Task: estimate the r2SCAN meta-GGA result for Zn₂RhF₈ [C2/m].
Answer: average atomic basin volume of zinc from Bader analysis 8.7 Å3, average atomic basin volume of rhodium from Bader analysis 10.6 Å3 and average atomic basin volume of fluorine from Bader analysis 12.9 Å3

Q: What does r2SCAN meta-GGA give for Li₁₀N₃Br [P6̄m2]?
A: The average atomic basin volume of lithium from Bader analysis is 3.7 Å3, the average atomic basin volume of nitrogen from Bader analysis is 33.2 Å3 and the average atomic basin volume of bromine from Bader analysis is 43.5 Å3.

Task: estimate the r2SCAN+rVV10 result for NaTlAgCl₃ [P2₁/m].
Answer: average atomic basin volume of sodium from Bader analysis 9.1 Å3, average atomic basin volume of thallium from Bader analysis 30.1 Å3, average atomic basin volume of silver from Bader analysis 19.5 Å3 and average atomic basin volume of chlorine from Bader analysis 30.9 Å3

Task: estimate the r2SCAN+rVV10 result for Rb₄AsCl [I4₁/amd].
Answer: average atomic basin volume of rubidium from Bader analysis 34.3 Å3, average atomic basin volume of arsenic from Bader analysis 66.7 Å3 and average atomic basin volume of chlorine from Bader analysis 42.7 Å3

Q: What does r2SCAN meta-GGA give for YFeSi [Pnma]?
A: The average atomic basin volume of yttrium from Bader analysis is 15.2 Å3, the average atomic basin volume of iron from Bader analysis is 16.3 Å3 and the average atomic basin volume of silicon from Bader analysis is 22.5 Å3.

Q: What does r2SCAN meta-GGA give for Sc₂Si [Pnma]?
A: The average atomic basin volume of scandium from Bader analysis is 13.5 Å3 and the average atomic basin volume of silicon from Bader analysis is 34.4 Å3.

Task: estimate the r2SCAN meta-GGA result for Pd₄SnTe [Cmcm].
Answer: average atomic basin volume of palladium from Bader analysis 17.3 Å3, average atomic basin volume of tin from Bader analysis 15.9 Å3 and average atomic basin volume of tellurium from Bader analysis 22.1 Å3

Task: estimate the r2SCAN meta-GGA result for Y₄CoSn₈ [Pmm2].
Answer: average atomic basin volume of yttrium from Bader analysis 17.3 Å3, average atomic basin volume of cobalt from Bader analysis 16.3 Å3 and average atomic basin volume of tin from Bader analysis 29.9 Å3